Computed values

Σ9 (11 11 1̄)/(1̄1̄1) asymmetric tilt CSL boundary about the [11̄0] axis in fcc Cu by r2SCAN (remark: not checked against measurements) → work of separation to the crystal's plain, relaxed faces 2.51 J/m², work of cleaving the perfect crystal on the boundary's planes 3.40 J/m²
Σ57 (445)[1-10] symmetric tilt grain boundary in fcc Ir by r2SCAN (remark: not checked against measurements) → work of separation to the crystal's plain, relaxed faces 3.97 J/m², work of cleaving the perfect crystal on the boundary's planes 5.42 J/m²